{"formula": "amorphous gallium zinc oxide with an atomic Ga:Zn ratio of 1:1", "case": "O atom (neighbours Zn at 1.88 Å (which has 4 O), Ga at 1.88 Å (4 O), Zn at 2.07 Å (3 O), Zn at 2.25 Å (4 O); 2.67 Å from the defect) at interstitial H (charge -1; as H on metal; nearest metals Zn at 1.6 Å, Zn at 1.8 Å, Ga at 2.9 Å, Zn at 3.2 Å and Zn at 3.3 Å)", "xc": "DFT (r2SCAN)", "remark": "such values missed their lab check; a learned potential made the glass; usually not the lowest form at this charge; the sign means little, as η is near 1", "¹⁷O QCC (C_Q) [MHz]": 4.09, "electric-field-gradient (EFG) asymmetry η": 0.97}
{"formula": "amorphous oxide with a metal composition of In:Ga:Zn = 5:1:6", "case": "O atom (bonded to 1 In and 3 Zn at 1.96 to 2.12 Å), quenched, defect-free, sample ID 5", "xc": "r²SCAN with semicore states", "remark": "such values missed their lab check; a learned potential made the glass", "¹⁷O QCC (C_Q) [MHz]": 2.09}
{"formula": "amorphous In-Zn oxide (In:Zn = 1:1)", "case": "O atom (bonded to 1 In and 3 Zn; 2.93 Å from the defect) at an O vacancy holding one H (charge -1; as H on metal; the missing O was bonded to 1 In and 2 Zn; nearest metals Zn at 1.8 Å, In at 2.4 Å, Zn at 2.4 Å, In at 3.4 Å and Zn at 3.7 Å)", "xc": "DFT (r2SCAN)", "remark": "such values missed their lab check; a learned potential made the glass; it may ionize in a larger cell; metals trap two of the electrons, and in HSE06 such forms are almost never as stable as charge +1", "¹⁷O QCC (C_Q) [MHz]": -1.85, "electric-field-gradient (EFG) asymmetry η": 0.30}
{"formula": "amorphous indium gallium oxide with an atomic In:Ga ratio of 1:1", "case": "O atom (bonded to 2 In and 2 Ga; 3.87 Å from the defect) at interstitial H (charge +1; as a hydroxyl; nearest metals Ga at 2.4 Å, Ga at 2.4 Å, In at 2.8 Å, In at 2.9 Å and Ga at 3.0 Å)", "xc": "HSE06 on r²SCAN geometries", "remark": "such values missed their lab check; a learned potential made the glass; includes a lasting rearrangement of the glass", "¹⁷O QCC (C_Q) [MHz]": -2.04}
{"formula": "amorphous indium gallium oxide with an atomic In:Ga ratio of 1:5", "case": "O atom (bonded to 3 Ga at 1.83 to 2.12 Å), quenched, defect-free, sample ID 3", "xc": "r²SCAN with semicore states", "remark": "such values missed their lab check; a learned potential made the glass", "¹⁷O QCC (C_Q) [MHz]": 4.71}
{"formula": "amorphous oxide with a metal composition of In:Ga:Zn = 2:1:3", "case": "O atom (bonded to 3 In and 1 Ga; to 2 In and 1 Ga without the defect; 3.64 Å from the defect) at an O vacancy with one H 3.6 Å away (charge -1; as H on metal; the missing O was bonded to 1 In, 2 Ga and 1 Zn; the metals nearest to the vacant site are Ga at 1.3 Å, In at 1.7 Å, Zn at 2.7 Å, Ga at 3.1 Å and Zn at 3.3 Å)", "xc": "HSE06 on r²SCAN geometries", "remark": "such values missed their lab check; a learned potential made the glass; metals trap two of the electrons, and in HSE06 such forms are almost never as stable as charge +1", "¹⁷O QCC (C_Q) [MHz]": -2.68}
{"formula": "amorphous InGaZnO₄ with a low mass density of 5.24 g cm⁻³", "case": "O atom (bonded to 1 Ga and 2 Zn; 2.70 Å from the defect) at an O vacancy (charge +2; the missing O was bonded to 1 In and 2 Ga; nearest metals Ga at 2.0 Å, In at 2.6 Å, Zn at 2.8 Å, Ga at 2.8 Å and Ga at 3.2 Å)", "xc": "DFT (r2SCAN)", "remark": "such values missed their lab check; a learned potential made the glass; includes a lasting rearrangement of the glass", "¹⁷O QCC (C_Q) [MHz]": 5.21, "electric-field-gradient (EFG) asymmetry η": 0.32}
{"formula": "amorphous oxide with a metal composition of In:Ga:Zn = 2:3:1", "case": "O atom (bonded to 3 In and 1 Ga at 1.89 to 2.23 Å), quenched, defect-free, sample ID 3", "xc": "r²SCAN with semicore states", "remark": "such values missed their lab check; a learned potential made the glass", "¹⁷O QCC (C_Q) [MHz]": -2.53}
{"formula": "amorphous indium gallium oxide with an atomic In:Ga ratio of 2:1", "case": "O atom (bonded to 2 In and 1 Ga; 2.79 Å from the defect) at an O vacancy (charge 0; the missing O was bonded to 2 In and 1 Ga; nearest metals Ga at 1.5 Å, In at 1.9 Å, In at 2.4 Å, In at 3.2 Å and Ga at 3.3 Å)", "xc": "DFT (r2SCAN)", "remark": "such values missed their lab check; a learned potential made the glass", "¹⁷O QCC (C_Q) [MHz]": 5.30, "electric-field-gradient (EFG) asymmetry η": 0.58}
{"formula": "amorphous gallium zinc oxide with an atomic Ga:Zn ratio of 1:2", "case": "O atom (bonded to 1 Ga and 3 Zn; 3.58 Å from the defect) at an O vacancy holding one H (charge -1; as H on metal; the missing O was bonded to 4 Zn; nearest metals Zn at 1.7 Å, Zn at 2.0 Å, Zn at 2.3 Å, Zn at 2.7 Å and Zn at 3.3 Å)", "xc": "HSE06 on r²SCAN geometries", "remark": "such values missed their lab check; a learned potential made the glass; it may ionize in a larger cell; metals trap two of the electrons, and in HSE06 such forms are almost never as stable as charge +1; includes a lasting rearrangement of the glass", "¹⁷O QCC (C_Q) [MHz]": 2.11}
{"formula": "amorphous oxide with a metal composition of In:Ga:Zn = 1:3:6", "case": "O atom (bonded to 1 In and 2 Ga; to 1 In, 1 Ga and 1 Zn without the defect; 1.63 Å from the defect) at an O vacancy (charge +2; the missing O was bonded to 2 Ga and 1 Zn; nearest metals Ga at 1.8 Å, Zn at 1.9 Å, Ga at 2.7 Å, In at 3.1 Å and Zn at 3.1 Å)", "xc": "HSE06 on r²SCAN geometries", "remark": "such values missed their lab check; a learned potential made the glass", "¹⁷O QCC (C_Q) [MHz]": 5.64}
{"formula": "amorphous In-Ga-Zn oxide (In:Ga:Zn = 5:1:3)", "case": "O atom (bonded to 3 In and 1 Zn at 2.00 to 2.23 Å), defect-free, quenched sample 6", "xc": "r²SCAN with semicore states", "remark": "such values missed their lab check; a learned potential made the glass; the sign means little, as η is near 1", "¹⁷O QCC (C_Q) [MHz]": -1.45}